Simulation summary

Crystal	Space group	Functional	Remark	Result
tetragonal CaMnBi2	P4/nmm	r2SCAN+rVV10	-	average volume of calcium atoms by Bader partitioning 15.5 Å3; average volume of manganese atoms by Bader partitioning 17.4 Å3; average volume of bismuth atoms by Bader partitioning 38.8 Å3
orthorhombic Ca4PdZn3	Pmm2	r2SCAN	metallic, and in good metals electrons carry most of the heat	ratio of bulk to shear moduli (K/G) 2.13; longitudinal acoustic velocity 4.03 km s⁻¹; shear-wave speed cs 2.16 km s⁻¹; vm 2.42 km s⁻¹; θ_Debye 245 K; κ_min 0.54 W/m·K
monoclinic Cs2NaCrO4	P21	HSE06	-	max. abs. magnetic moment per Cr atom (within atomic spheres) 0.78 μB
trigonal BiSbTeO6	P-31c	r2SCAN	-	5p-projected electron count per Sb site in the occupied bands 1.0; antimony 5p band centre (filled states only, valence band top at zero) -6.15 eV; 5s-projected electron count per Te site in the occupied bands 1.7; tellurium 5s band centre (filled states only, valence band top at zero) -9.11 eV; 5p-projected electron count per Te site in the occupied bands 1.7; tellurium 5p band centre (filled states only, valence band top at zero) -6.18 eV
tetragonal KNaNdTaO5	P4/nmm	GW (G0W0 from r2SCAN)	4f levels left out	calculated energy band gap 5.8 eV
tetragonal Fe4Zn3	I4/mmm	r2SCAN	-	formation energy 0.0 eV atom⁻¹
monoclinic Mn4As3	C2/m	r2SCAN	-	unscreened plasma frequency 2.11 eV; rms band velocity at the Fermi level 3.25 ×10⁵ m/s; ρλ 39.3 ×10⁻¹⁶ Ω m²; lowest plasma frequency ωp 1.69 eV; largest intraband plasma frequency 2.72 eV; resistivity × MFP along the best axis 25.3 ×10⁻¹⁶ Ω m²
hexagonal CaAgP	P-62m	r2SCAN	-	elastic tensor component C11 129 GPa; elastic tensor component C12 42.0 GPa; elastic tensor component C13 45.2 GPa; elastic tensor component C33 136 GPa; elastic tensor component C44 47.1 GPa